Simulation summary

RhAuCu4 (F-43m), neutral Cu vacancy, 24-atom cell
functional: GGA-PBEsol
electronic DOS in a window of about ±0.4 eV centered on the Fermi energy: 0.500 states/eV per atom

Fe2ZnAl (I-4m2, No. 119), Ag-on-Zn substitution (AgZn), 1/9 substitution
functional: r²SCAN
electronic DOS in a window of about ±0.4 eV centered on the Fermi energy: 0.521 states/eV per atom
near-EF spin polarization: -44.90 %
total spin moment ms of the cell: 45.33 μB
maximum local spin moment: 2.724 μB

La2AgCu (Pmn2_1, No. 31), Pt-on-Ag substitution (PtAg), 1/8 substitution
functional: SG4
electronic DOS in a window of about ±0.4 eV centered on the Fermi energy: 0.938 states/eV per atom

Mg3Y3PtCuZn (P3, No. 143), neutral Mg self-interstitial (Mg_{i}), calculated in a cell of 27 atoms
functional: HSE06
electronic DOS in a window of about ±0.4 eV centered on the Fermi energy: 0.546 states/eV per atom

Hf2Rh6C (Fm-3m), neutral H interstitial, 36-atom cell
functional: r²SCAN
electronic DOS in a window of about ±0.4 eV centered on the Fermi energy: 0.490 states/eV per atom

MgZr6Al (P4/mmm, No. 123), In-on-Mg substitution (InMg), 1/4 substitution
functional: r²SCAN
electronic DOS in a window of about ±0.4 eV centered on the Fermi energy: 0.857 states/eV per atom

Ti3AuH3 (Pm-3n, No. 223)
functional: HSE06
electronic DOS in a window of about ±0.4 eV centered on the Fermi energy: 0.228 states/eV per atom

Sb4As2TeSe3 (Cm)
functional: rev-vdW-DF2
electronic DOS in a window of about ±0.4 eV centered on the Fermi energy: 0.177 states/eV per atom
alloy formation enthalpy from the C2/m parent compounds Sb2AsTe2 and Sb2AsSe2: 10.27 meV atom⁻¹

Mg2Al3B10 (P6/mmm, No. 191)
functional: r²SCAN
electronic DOS in a window of about ±0.4 eV centered on the Fermi energy: 0.087 states/eV per atom

Ta3WSeTe7 (Cm, No. 8)
functional: MS-PBEl
remark: doubtful: the cell's symmetry or starting geometry may have kept it from a lower structure
electronic DOS in a window of about ±0.4 eV centered on the Fermi energy: 0.585 states/eV per atom

A15 Cr3Si, Cu-on-Cr substitution (CuCr), 1/24 substitution
functional: r²SCAN
electronic DOS in a window of about ±0.4 eV centered on the Fermi energy: 0.697 states/eV per atom

beta1-Cu3Al, Zn-on-Cu substitution (ZnCu) (next to 8 Cu), 16.7% Zn doping
functional: GGA-PBEsol
electronic DOS in a window of about ±0.4 eV centered on the Fermi energy: 0.222 states/eV per atom

Mn2TiCrTe6 (R3, No. 146), Fe-on-Mn substitution (FeMn) (next to 6 Te and 1 Ti), 1/8 substitution
functional: mBEEF
electronic DOS in a window of about ±0.4 eV centered on the Fermi energy: 0.479 states/eV per atom
near-EF spin polarization: 8.80 %
total spin moment ms of the cell: 10.3 μB
maximum local spin moment: 3.957 μB

Nb2Pd (P4/nmm, No. 129)
functional: HISS
electronic DOS in a window of about ±0.4 eV centered on the Fermi energy: 0.613 states/eV per atom

La2Rh4InSn3 (P-4m2, No. 115), neutral Rh self-interstitial (Rh_{i}), calculated in a cell of 30 atoms
functional: MS1
electronic DOS in a window of about ±0.4 eV centered on the Fermi energy: 0.548 states/eV per atom

Ti2InN (P63/mmc), Pt substituting for Ti, 1 in 16
functional: HSE06
electronic DOS in a window of about ±0.4 eV centered on the Fermi energy: 0.348 states/eV per atom

paramontroseite VO2 (Pnma), Fe substituting for V, 1 in 8
functional: TM
electronic DOS in a window of about ±0.4 eV centered on the Fermi energy: 0.400 states/eV per atom
near-EF spin polarization: 86.47 %
total spin moment ms of the cell: 7 μB
maximum local spin moment: 1.313 μB

Ca6Mg3Cu11AuGa9 (C222, No. 21)
functional: HSE06
electronic DOS in a window of about ±0.4 eV centered on the Fermi energy: 0.376 states/eV per atom

La5P4S (C2/m), B substituting for P (site 1 of 2), 1 in 12
functional: HSE06
electronic DOS in a window of about ±0.4 eV centered on the Fermi energy: 0.212 states/eV per atom

WP4 (C2/c, No. 15), Te-on-P substitution (TeP) (next to 2 P and 2 W), 1/24 substitution
functional: mBEEF
electronic DOS in a window of about ±0.4 eV centered on the Fermi energy: 0.196 states/eV per atom

EuSeO3Cl (Pnma, No. 62)
functional: r²SCAN
electronic DOS in a window of about ±0.4 eV centered on the Fermi energy: 0.362 states/eV per atom
near-EF spin polarization: 78.53 %
maximum local spin moment: 6.033 μB

YRuRh2C (Cmmm), Ir substituting for Rh, 1 in 12
functional: HSE06
electronic DOS in a window of about ±0.4 eV centered on the Fermi energy: 0.388 states/eV per atom

Pd5Ag2Au (Cmmm, No. 65)
functional: r²SCAN+rVV10
electronic DOS in a window of about ±0.4 eV centered on the Fermi energy: 0.820 states/eV per atom
alloy formation enthalpy from the Cmmm parent compounds Pd5Ag3 and Pd5Au3: -3.200 meV atom⁻¹

Ag3AsSe4 (P-43m, No. 215)
functional: HISS
electronic DOS in a window of about ±0.4 eV centered on the Fermi energy: 0.219 states/eV per atom

Sc3Pt3CuGe2 (P31m, No. 157)
functional: r²SCAN+SOC
electronic DOS in a window of about ±0.4 eV centered on the Fermi energy: 0.485 states/eV per atom

Y3InO (P6_3/mmc, No. 194)
functional: r²SCAN
electronic DOS in a window of about ±0.4 eV centered on the Fermi energy: 0.806 states/eV per atom

VPt3 (Pm-3m), Ga substituting for V, 1 in 8
functional: GGA-PBEsol
electronic DOS in a window of about ±0.4 eV centered on the Fermi energy: 0.954 states/eV per atom
near-EF spin polarization: 59.78 %
total spin moment ms of the cell: 7.964 μB
maximum local spin moment: 1.391 μB

Nb2Ru3In (P4/mmm), neutral In vacancy, 24-atom cell
functional: BEEF-vdW
electronic DOS in a window of about ±0.4 eV centered on the Fermi energy: 0.751 states/eV per atom

BaLa2Se3 (P-3m1), Te substituting for Se (next to 3 Ba and 3 La), 1 in 12
functional: GGA-PBEsol
electronic DOS in a window of about ±0.4 eV centered on the Fermi energy: 0.466 states/eV per atom

FeSi2 (P4/mmm), Os substituting for Fe, 1 in 8
functional: GGA-PBEsol
electronic DOS in a window of about ±0.4 eV centered on the Fermi energy: 0.400 states/eV per atom

L12 TiPd3, Cu-on-Ti substitution (CuTi), 1/8 substitution
functional: GGA-PBEsol
electronic DOS in a window of about ±0.4 eV centered on the Fermi energy: 0.459 states/eV per atom

Y2SbO2 (Fmmm, No. 69)
functional: MS0
electronic DOS in a window of about ±0.4 eV centered on the Fermi energy: 0.143 states/eV per atom